Computed values

At the optB86b-vdW on r²SCAN geometries level, In dissolved in Zr [P6_3/mmc, No. 194] (remark: the same calculation in r2SCAN missed its lab check on differences between solutes) shows an equilibrium vacancy-mechanism diffusion activation energy Q, measured from its lowest-energy site of 2.88 eV.